Calculated properties

Calculations on the vapor-phase conversion of RhCl(CO)2 and BH3 into RhH(CO)2 and BH2Cl by exchange of ligands with ωB97X-D3(BJ) yield a Rh–Cl bond distance (reacting bond, first reactant) of 2.24 angstrom, a Mayer's bond order for the reacting rhodium-chlorine bond in the first-listed reactant of 0.84, a net charge on the Rh atom in reactant 1 by Hirshfeld partitioning of 0.27 e, a reacting B-H bond distance in reactant 2 of 1.20 angstrom, a Mayer bond index for the B-H bond that reacts in the second reactant of 0.98 and a q(B) (Hirshfeld, second reactant) of 0.18 e.
Calculations on gaseous RhCl(PF3)⁻ (doublet, anion of: chloro(trifluorophosphine)rhodium) with ωB97X-D3(BJ) yield a rhodium–chlorine distance of 2.361 angstrom, a rhodium–phosphorus distance of 2.061 angstrom and a bond angle ∠(Cl–Rh–P) of 179 deg.
With ωB97X-D3(BJ), we obtain for the transition state for the abstraction channel leading to RhCl2 + CH3Cl in the gas-phase reaction of RhCl3 with CH3 (doublet path, step 1 of 2) a rhodium–chlorine distance for the bond that the reaction cleaves of 2.24 angstrom, a Mayer bond order for the rhodium–chlorine bond that undergoes cleavage in the reaction of 0.82, a r(C–Cl) for the bond made in the reaction of 2.17 angstrom and a Mayer bond order (MBO) of the C–Cl bond created during the reaction of 0.51.
With ωB97X-D3(BJ), we obtain for gaseous RhCl3⁻ (quartet, anion of: rhodium trichloride) (remark: a ground state's spin is unsure) a distance from central Rh to ligand Cl of 2.342 angstrom and an angle Cl-Rh-Cl of 120 deg.
With ωB97X-D3(BJ), we obtain for the reactant complex of the gas-phase ligand exchange RhCl(CO)2 + BH3 → RhH(CO)2 + BH2Cl (singlet) a rhodium–chlorine distance for the bond that the reaction cleaves of 2.30 angstrom, a Mayer bond order for the rhodium–chlorine bond that undergoes cleavage in the reaction of 0.94, a boron–hydrogen distance for the bond that the reaction cleaves of 1.44 angstrom, a Mayer bond order for the boron–hydrogen bond that undergoes cleavage in the reaction of 0.45, a r(Rh–H) for the bond made in the reaction of 1.65 angstrom and a Mayer bond order (MBO) of the Rh–H bond created during the reaction of 0.54.
With ωB97X-D3(BJ), we obtain for the gas-phase protolysis RhCl(CO)2 + N2H4 → Rh(NH2NH)(CO)2 + HCl a Rh–Cl bond distance (reacting bond, first reactant) of 2.24 angstrom, a Mayer's bond order for the reacting rhodium-chlorine bond in the first-listed reactant of 0.84, a net charge on the Rh atom in reactant 1 by Hirshfeld partitioning of 0.27 e, a reacting H-N bond distance in reactant 2 of 1.02 angstrom and a Mayer bond index for the H-N bond that reacts in the second reactant of 0.99.
Calculations on the RhCl3 + HCOOH → Rh(HCOO)Cl2 + HCl TS (protolysis, gas phase) (singlet-state reaction) with ωB97X-D3(BJ) yield a length of the breaking Rh–Cl bond of 2.47 angstrom, a Mayer bond index of the breaking Rh···Cl bond of 0.47, a length of the breaking H–O bond of 1.59 angstrom, a Mayer bond index of the breaking H···O bond of 0.13, a r(Rh–O) for the bond being formed of 1.94 angstrom and a Mayer bond order between the bond-forming Rh and O atoms of 0.82.
With ωB97X-D3(BJ), we obtain for the gas-phase silylation TS for RhCl(CO)2 + Si2H6 → Rh(SiH3)(CO)2 + SiH3Cl (singlet-state reaction) a length of the breaking Rh–Cl bond of 2.43 angstrom, a Mayer bond index of the breaking Rh···Cl bond of 0.50, a Si–Si distance of the bond being broken of 4.10 angstrom, a Mayer bond order (MBO) of the Si–Si bond being broken of 0.00, a r(Rh–Si) for the bond being formed of 2.35 angstrom and a Mayer bond order between the bond-forming Rh and Si atoms of 0.95.
With ωB97X-D3(BJ), we obtain for the reactant complex of the gas-phase ligand exchange RhCl(CO)2 + SiH3N(CH3)2 → Rh(N(CH3)2)(CO)2 + SiH3Cl (singlet) a rhodium–chlorine distance for the bond that the reaction cleaves of 2.33 angstrom, a Mayer bond order for the rhodium–chlorine bond that undergoes cleavage in the reaction of 0.66, a silicon–nitrogen distance for the bond that the reaction cleaves of 1.81 angstrom, a Mayer bond order for the silicon–nitrogen bond that undergoes cleavage in the reaction of 0.83, a r(Rh–N) for the bond made in the reaction of 2.17 angstrom and a Mayer bond order (MBO) of the Rh–N bond created during the reaction of 0.30.
With ωB97X-D3(BJ), we obtain for the prereaction complex for the ligand exchange RhCl(PF3)2(g) + Zn(C2H5)2(g) → Rh(C2H5)(PF3)2(g) + Zn(C2H5)Cl(g) (singlet spin state) a rhodium–chlorine distance for the bond that the reaction cleaves of 2.33 angstrom, a Mayer bond order for the rhodium–chlorine bond that undergoes cleavage in the reaction of 0.66, a zinc–carbon distance for the bond that the reaction cleaves of 1.98 angstrom, a Mayer bond order for the zinc–carbon bond that undergoes cleavage in the reaction of 0.91, a r(Rh–C) for the bond made in the reaction of 3.58 angstrom and a Mayer bond order (MBO) of the Rh–C bond created during the reaction of 0.00.
With ωB97X-D3(BJ), we obtain for the gas-phase ligand exchange RhCl(CO)2 + Al(C2H5)3 → Rh(C2H5)(CO)2 + Al(C2H5)2Cl a Rh–Cl bond distance (reacting bond, first reactant) of 2.24 angstrom, a Mayer's bond order for the reacting rhodium-chlorine bond in the first-listed reactant of 0.84, a net charge on the Rh atom in reactant 1 by Hirshfeld partitioning of 0.27 e, a reacting Al-C bond distance in reactant 2 of 1.96 angstrom, a Mayer bond index for the Al-C bond that reacts in the second reactant of 1.03 and a q(Al) (Hirshfeld, second reactant) of 0.57 e.
With ωB97X-D3(BJ), we obtain for gaseous RhCl2Br⁻ (quartet, anion of: bromodichlororhodium) (remark: a ground state's spin is unsure) a distance from central Rh to ligand Cl of 2.338 angstrom, a rhodium–bromine distance of 2.472 angstrom, a bond angle ∠(Br–Rh–Cl) of 120 deg and an angle Cl-Rh-Cl of 121 deg.
Calculations on the RhCl(CO)2 + N2H4 → Rh(NH2NH)(CO)2 + HCl TS (protolysis, gas phase) (singlet channel, step 1 out of 2) with ωB97X-D3(BJ) yield a rhodium–chlorine distance for the bond that the reaction cleaves of 3.17 angstrom, a Mayer bond order for the rhodium–chlorine bond that undergoes cleavage in the reaction of 0.17, a hydrogen–nitrogen distance for the bond that the reaction cleaves of 1.04 angstrom, a Mayer bond order for the hydrogen–nitrogen bond that undergoes cleavage in the reaction of 0.84, a r(Rh–N) for the bond made in the reaction of 2.08 angstrom and a Mayer bond order (MBO) of the Rh–N bond created during the reaction of 0.89.
With ωB97X-D3(BJ), we obtain for a reaction intermediate (RhCl(CO)2 + SiF2 → Rh(SiClF2)(CO)2, insertion, gas phase) (spin multiplicity 1, containing both the breaking and the forming bonds) a rhodium–chlorine distance for the bond that the reaction cleaves of 2.47 angstrom, a Mayer bond order for the rhodium–chlorine bond that undergoes cleavage in the reaction of 0.37, a r(Rh–Si) for the bond made in the reaction of 2.23 angstrom, a Mayer bond order (MBO) of the Rh–Si bond created during the reaction of 0.93, a r(Si–Cl) for the bond made in the reaction of 2.17 angstrom and a Mayer bond order (MBO) of the Si–Cl bond created during the reaction of 0.86.
With ωB97X-D3(BJ), we obtain for the transition state for the abstraction channel leading to Rh(CO)2 + SiH3Cl in the gas-phase reaction of RhCl(CO)2 with SiH3 (on the doublet surface) a length of the breaking Rh–Cl bond of 2.38 angstrom, a Mayer bond index of the breaking Rh···Cl bond of 0.50, a r(Si–Cl) for the bond being formed of 2.27 angstrom and a Mayer bond order between the bond-forming Si and Cl atoms of 0.72.
With ωB97X-D3(BJ), we obtain for the gas-phase protolysis Rh(cod)Cp + HCl → Rh(cod)Cl + CpH (cod: 1,5-cyclooctadiene) a new Rh–Cl bond length in the first product of 2.27 angstrom, a Mayer bond order of the first product's new rhodium–chlorine bond of 0.83, a q_Hirshfeld(Rh) in product 1 of 0.36 e, a newly formed H–C bond distance in product 2 of 1.11 angstrom and a H–C Mayer bond order in the second product (new bond) of 0.92.